clean copper (111) surface, reaction Mn(EtCp)2 → C14H17Mn* + H* (by C-H scission; Mn(EtCp)2 = bis(ethylcyclopentadienyl)manganese), 0.88 nm² cell by r2SCAN+rVV10 (remark: crowded by its periodic images) → atoms-in-molecules (AIM) charge of the reacting Cu atom at the transition state 0.15 e, atoms-in-molecules (AIM) charge of the reacting C atom at the transition state -0.26 e, atoms-in-molecules (AIM) charge of the reacting H atom at the transition state -0.08 e